We ran HSE on C on O's site in wurtzite ZnO (P63mc) (charge -1, spin 1/2, about C1 symmetry, nucleus: Zn with 1 C at 1.95 Å and 3 O at 1.98 to 2.04 Å, 1.95 Å from the atom with the most spin) (remark: rough, as it's sensitive to the k-mesh; the isotropic part lacks core polarization) and found that its a_iso(⁶⁷Zn) is 27.1 MHz and its axial hyperfine parameter b(⁶⁷Zn) (where A∥ = a + 2b) is 5.47 MHz.
When W in an interstitial position (Wᵢ) in 3C-silicon carbide is calculated with DD-RSH-CAM (remark: a lower state may be missing; this method missed its lab check on levels), the 300 K emission peak width (FWHM) for capture of a CBM electron by the +2 charge state is 0.40 eV.
When the reaction TiOI₂⁺(g, rearranged) → TiOI⁺(g) + I(g) is calculated with ωB97M-V//ωB97X-D3(BJ) (remark: not checked against measurements; includes a large, rough spin-orbit shift), the 0 K dissociation energy is 1.48 eV.
When the gas-phase reaction B(NiPr2)3 → BH(NiPr2)2 + iPrN=CMe2 is calculated with ωB97M(2)//PBE0-D3(BJ) (remark: not checked against measurements), the 298 K reaction enthalpy is 84.4 kJ/mol.
We ran r2SCAN+rVV10 on the etch step (*O)2SiF2 + CF2(g) → (*O)SiF2-CF2-*O (CF2 inserting into the Si-O back bond) on α-quartz SiO2(0001) with 9.7 F per nm² (1.44 nm² cell) (remark: not checked against measurements) and found that its E_ads of the reactant (negative if bound) is -0.26 eV and its relative energy of the product (separated reactants = 0) is -0.70 eV.
We ran TASK on a regular Si-Si bond with added O near the SiO₂/Si(001) interface (model 3) (Si side of interface 1, d = 1.6 Å) (remark: one site in one model; shallow levels aren't counted) and found that its single stable charge state over the full range of EF in the Si gap is 0.00 e.
When [Ru(H₂O)₆]²⁺(aq) + C₃H₄N₂(aq) ⇌ [Ru(C₃H₄N₂)(H₂O)₅]²⁺(aq) + H₂O (ligand, in any protonation state: pyrazole) is calculated with PBE0-D3(BJ)/SMD//B3LYP-D4 with 12 explicit outer waters (remark: the same calculation in ωB97M-V/SMD missed its lab check; the method's mean absolute error on like measurements is 2.2 log units; a structure keeps a stray imaginary mode), the log10 of the complex formation constant at 25 °C is 9.9.
We ran transition-state theory on ωB97M(2)//PBE0-D3(BJ) on the gas-phase reaction TiCp(OMe)3 + H2O → Ti(OH)(OMe)3 + CpH (remark: not checked against measurements; the barrier from the reactants' complex may be much higher) and found that its log10(k′/s⁻¹), with k′ the pseudo-first-order rate constant at 100 Pa co-reactant and 200 °C is -7.9, its log10(k′/s⁻¹), with k′ the pseudo-first-order rate constant at 100 Pa co-reactant and 300 °C is -6.1 and its log10(k′/s⁻¹), with k′ the pseudo-first-order rate constant at 100 Pa co-reactant and 400 °C is -4.8.